When TiTaC2 [P4/mmm] is calculated with the Boltzmann equation for a metal (r2SCAN, scaled by Ziman's formula, with PBEsol's spin-orbit correction), the phonon-limited resistivity at 77 K by Ziman's formula in r2SCAN, with any correction for spin-orbit coupling is 1.44 μΩ cm. We ran the Boltzmann equation for a metal (r2SCAN, scaled by Ziman's formula, with PBEsol's spin-orbit correction) on Ti2Ta3Mo4 [#164] and found that its phonon-limited resistivity at 77 K by Ziman's formula in r2SCAN, with any correction for spin-orbit coupling is 4.54 μΩ cm. We ran the Boltzmann equation for a metal (r2SCAN, scaled by Ziman's formula, with PBEsol's spin-orbit correction) on Hf2Ti2N3 [#12] and found that its phonon-limited resistivity at 77 K by Ziman's formula in r2SCAN, with any correction for spin-orbit coupling is 3.34 μΩ cm. When milotaite (PdSbSe) is calculated with the Boltzmann equation for a metal (r2SCAN, scaled by Ziman's formula, with PBEsol's spin-orbit correction), the phonon-limited resistivity at 77 K by Ziman's formula in r2SCAN, with any correction for spin-orbit coupling is 8.25 μΩ cm. We ran the Boltzmann equation for a metal (r2SCAN, scaled by Ziman's formula, with PBEsol's spin-orbit correction) on Sn3Te [#123] and found that its phonon-limited resistivity at 77 K by Ziman's formula in r2SCAN, with any correction for spin-orbit coupling is 5.07 μΩ cm. When La2HfPd9 [#123] is calculated with the Boltzmann equation for a metal (r2SCAN, scaled by Ziman's formula, with PBEsol's spin-orbit correction), the phonon-limited resistivity at 77 K by Ziman's formula in r2SCAN, with any correction for spin-orbit coupling is 2.07 μΩ cm. When WRh6Sn [#123] is calculated with the Boltzmann equation for a metal (r2SCAN, scaled by Ziman's formula, with PBEsol's spin-orbit correction), the phonon-limited resistivity at 77 K by Ziman's formula in r2SCAN, with any correction for spin-orbit coupling is 2.82 μΩ cm. We ran the Boltzmann equation for a metal (r2SCAN, scaled by Ziman's formula, with PBEsol's spin-orbit correction) on Th3Pd2Al7 [R-3m] and found that its phonon-limited resistivity at 77 K by Ziman's formula in r2SCAN, with any correction for spin-orbit coupling is 11.60 μΩ cm. When ZrTa3C4 [#139] is calculated with the Boltzmann equation for a metal (r2SCAN, scaled by Ziman's formula, with PBEsol's spin-orbit correction), the phonon-limited resistivity at 77 K by Ziman's formula in r2SCAN, with any correction for spin-orbit coupling is 3.37 μΩ cm. We ran the Boltzmann equation for a metal (r2SCAN, scaled by Ziman's formula, with PBEsol's spin-orbit correction) on TaZn2Ga [P4/mmm] and found that its phonon-limited resistivity at 77 K by Ziman's formula in r2SCAN, with any correction for spin-orbit coupling is 1.06 μΩ cm. When MgNi2Sn2 [#164] (spin-orbit: if heavy) is calculated with the Boltzmann equation for a metal (r2SCAN, scaled by Ziman's formula, with PBEsol's spin-orbit correction), the phonon-limited resistivity at 77 K by Ziman's formula in r2SCAN, with any correction for spin-orbit coupling is 1.39 μΩ cm. When TaNbC2 [R-3m] (spin-orbit: if heavy) is calculated with the Boltzmann equation for a metal (r2SCAN, scaled by Ziman's formula, with PBEsol's spin-orbit correction), the phonon-limited resistivity at 77 K by Ziman's formula in r2SCAN, with any correction for spin-orbit coupling is 3.25 μΩ cm. We ran the Boltzmann equation for a metal (r2SCAN, scaled by Ziman's formula, with PBEsol's spin-orbit correction) on Ta2BC [#63] and found that its phonon-limited resistivity at 77 K by Ziman's formula in r2SCAN, with any correction for spin-orbit coupling is 5.68 μΩ cm. When HfNiBe4 [#187] is calculated with the Boltzmann equation for a metal (r2SCAN, scaled by Ziman's formula, with PBEsol's spin-orbit correction), the phonon-limited resistivity at 77 K by Ziman's formula in r2SCAN, with any correction for spin-orbit coupling is 2.31 μΩ cm. When La4ThSb5 [#87] is calculated with the Boltzmann equation for a metal (r2SCAN, scaled by Ziman's formula, with PBEsol's spin-orbit correction), the phonon-limited resistivity at 77 K by Ziman's formula in r2SCAN, with any correction for spin-orbit coupling is 5.45 μΩ cm. When Ta2Nb2C3 [#166] (spin-orbit: if heavy) is calculated with the Boltzmann equation for a metal (r2SCAN, scaled by Ziman's formula, with PBEsol's spin-orbit correction), the phonon-limited resistivity at 77 K by Ziman's formula in r2SCAN, with any correction for spin-orbit coupling is 3.06 μΩ cm. When Y3Te4 [#65] is calculated with the Boltzmann equation for a metal (r2SCAN, scaled by Ziman's formula, with PBEsol's spin-orbit correction), the phonon-limited resistivity at 77 K by Ziman's formula in r2SCAN, with any correction for spin-orbit coupling is 6.13 μΩ cm. When Hf2Ge [I4/mcm] is calculated with the Boltzmann equation for a metal (r2SCAN, scaled by Ziman's formula, with PBEsol's spin-orbit correction), the phonon-limited resistivity at 77 K by Ziman's formula in r2SCAN, with any correction for spin-orbit coupling is 4.12 μΩ cm. When Th2Pd [#140] is calculated with the Boltzmann equation for a metal (r2SCAN, scaled by Ziman's formula, with PBEsol's spin-orbit correction), the phonon-limited resistivity at 77 K by Ziman's formula in r2SCAN, with any correction for spin-orbit coupling is 14.51 μΩ cm. When La2Pd6Sb [#12] is calculated with the Boltzmann equation for a metal (r2SCAN, scaled by Ziman's formula, with PBEsol's spin-orbit correction), the phonon-limited resistivity at 77 K by Ziman's formula in r2SCAN, with any correction for spin-orbit coupling is 17.84 μΩ cm. When Hf6ON2 [#162] is calculated with the Boltzmann equation for a metal (r2SCAN, scaled by Ziman's formula, with PBEsol's spin-orbit correction), the phonon-limited resistivity at 77 K by Ziman's formula in r2SCAN, with any correction for spin-orbit coupling is 18.87 μΩ cm. When HfNbInC [#186] (spin-orbit: if heavy) is calculated with the Boltzmann equation for a metal (r2SCAN, scaled by Ziman's formula, with PBEsol's spin-orbit correction), the phonon-limited resistivity at 77 K by Ziman's formula in r2SCAN, with any correction for spin-orbit coupling is 4.11 μΩ cm. When Ti3SnO [#63] is calculated with the Boltzmann equation for a metal (r2SCAN, scaled by Ziman's formula, with PBEsol's spin-orbit correction), the phonon-limited resistivity at 77 K by Ziman's formula in r2SCAN, with any correction for spin-orbit coupling is 11.72 μΩ cm. We ran the Boltzmann equation for a metal (r2SCAN, scaled by Ziman's formula, with PBEsol's spin-orbit correction) on Hf3N [#167] and found that its phonon-limited resistivity at 77 K by Ziman's formula in r2SCAN, with any correction for spin-orbit coupling is 12.69 μΩ cm. When Ag3Au4 [#71] is calculated with the Boltzmann equation for a metal (r2SCAN, scaled by Ziman's formula, with PBEsol's spin-orbit correction), the phonon-limited resistivity at 77 K by Ziman's formula in r2SCAN, with any correction for spin-orbit coupling is 0.78 μΩ cm. When SrAu2Sb2 [#11] is calculated with the Boltzmann equation for a metal (r2SCAN, scaled by Ziman's formula, with PBEsol's spin-orbit correction), the phonon-limited resistivity at 77 K by Ziman's formula in r2SCAN, with any correction for spin-orbit coupling is 14.76 μΩ cm. We ran the Boltzmann equation for a metal (r2SCAN, scaled by Ziman's formula, with PBEsol's spin-orbit correction) on LuSn2 [#63] and found that its phonon-limited resistivity at 77 K by Ziman's formula in r2SCAN, with any correction for spin-orbit coupling is 3.93 μΩ cm. When Ba2Ga3Sn [#156] (spin-orbit: if heavy) is calculated with the Boltzmann equation for a metal (r2SCAN, scaled by Ziman's formula, with PBEsol's spin-orbit correction), the phonon-limited resistivity at 77 K by Ziman's formula in r2SCAN, with any correction for spin-orbit coupling is 21.10 μΩ cm.